DFT (r2SCAN) predicts that a Lu contact on AlGaSb2(110) has an interface energy of -1.50 J/m².

DFT (r2SCAN) predicts that a ScSi contact on Si(111), with interfacial Te has an interface energy of 0.969 J/m².

DFT (r2SCAN) gives a Lu contact on AlSb(001) an interface energy of -1.38 J/m².

DFT (r2SCAN) predicts that a Pt contact on InGaAs2(001) has an interface energy of -0.402 J/m².